layered hexagonal GaN co-doped with 16.7 cat% Zn and 16.7 cat% Ti, held flat (lattice-matched in plane to wurtzite (0001), biaxially strained by 0%, one SQS supercell (Ga32Zn8Ti8N48)) was studied in HSE06 on r²SCAN+rVV10 geometries (remark: not checked against measurements), where its top of the valence band relative to that in the wurtzite film after aligning at the anion sites equals 0.16 eV and its anion-aligned CBM shift from the wurtzite film equals -0.01 eV.
Within HSE06 on r²SCAN+rVV10 geometries, layered hexagonal AlN co-doped with 16.7 cat% Ca and 16.7 cat% Hf, held flat (lattice-matched in plane to wurtzite (0001), biaxially strained by -2%, one SQS supercell (Al32Ca8Hf8N48)) (remark: not checked against measurements) is found to have a top of the valence band relative to that in the wurtzite film after aligning at the anion sites of 0.17 eV and an anion-aligned CBM shift from the wurtzite film of -0.18 eV.